Calculated properties

Calculations on MnTeSe4 in C2/m, #12 (T/K = 600) with r2SCAN+rVV10 yield a frequency below which heat is carried (50%) of 46 cm-1 and a frequency below which heat is carried (90%) of 103 cm-1.

With r2SCAN+rVV10, we obtain for matlockite-type BiOI (T/K = 300) a frequency below which heat is carried (50%) of 41 cm-1 and a frequency below which heat is carried (90%) of 126 cm-1.

With r2SCAN+U, we obtain for V(SeO3)2 in P21/c (at 300 K) a frequency below which heat is carried (50%) of 48 cm-1 and a frequency below which heat is carried (90%) of 198 cm-1.

Calculations on InCuSiS4 in I-4, #82 (T/K = 300) with r2SCAN yield a frequency below which heat is carried (50%) of 37 cm-1 and a frequency below which heat is carried (90%) of 63 cm-1.

With r2SCAN+U, we obtain for ZnFeSi2O6 in C2/c (at 600 K) a frequency below which heat is carried (50%) of 73 cm-1 and a frequency below which heat is carried (90%) of 517 cm-1.

Calculations on 1T-PtSe2 in P-3m1 (at 300 K) with r2SCAN+rVV10 yield a frequency below which heat is carried (50%) of 72 cm-1 and a frequency below which heat is carried (90%) of 128 cm-1.

With r2SCAN+U, we obtain for inverse spinel NiFe2O4 in Imma (at 300 K) a frequency below which heat is carried (50%) of 71 cm-1 and a frequency below which heat is carried (90%) of 177 cm-1.

Calculations on TaInO4 in C2/m, #12 (T/K = 600) with r2SCAN yield a frequency below which heat is carried (50%) of 56 cm-1 and a frequency below which heat is carried (90%) of 297 cm-1.

With r2SCAN, we obtain for BaTi4(PO4)6 in R-3 (at 300 K) a frequency below which heat is carried (50%) of 87 cm-1 and a frequency below which heat is carried (90%) of 304 cm-1.

With r2SCAN, we obtain for MgAs2O6 in P-31m, #162 (T/K = 300) a frequency below which heat is carried (50%) of 126 cm-1 and a frequency below which heat is carried (90%) of 296 cm-1.

Calculations on Mo in Im-3m, #229 (T/K = 600) with r2SCAN yield a frequency below which heat is carried (50%) of 148 cm-1 and a frequency below which heat is carried (90%) of 212 cm-1.

Calculations on BiCa3N in P63/mmc, #194 (T/K = 300) with r2SCAN+rVV10 yield a frequency below which heat is carried (50%) of 79 cm-1 and a frequency below which heat is carried (90%) of 220 cm-1.

Calculations on Cd2BiAg3O6 in C2/m, #12 (T/K = 300) with r2SCAN yield a frequency below which heat is carried (50%) of 27 cm-1 and a frequency below which heat is carried (90%) of 140 cm-1.

With r2SCAN, we obtain for CuTbB5O10 in Ibam, #72 (T/K = 600) a frequency below which heat is carried (50%) of 99 cm-1 and a frequency below which heat is carried (90%) of 715 cm-1.

With r2SCAN+rVV10, we obtain for GaBiSr2S5 in Cmc21, #36 (T/K = 300) a frequency below which heat is carried (50%) of 38 cm-1 and a frequency below which heat is carried (90%) of 122 cm-1.

Calculations on CrCu4Se4 in I-42m, #121 (T/K = 300) with r2SCAN yield a frequency below which heat is carried (50%) of 27 cm-1 and a frequency below which heat is carried (90%) of 62 cm-1.